First-principles data

At the HISS+SOC level, Ta2Re2W3 (space group Cm, no. 8) (remark: doubtful: it includes the strain energy of another functional's geometry) shows a ΔE_mix vs. C2/m Ta2W5 and C2/m Ta2Re5 of -97.30 meV/atom.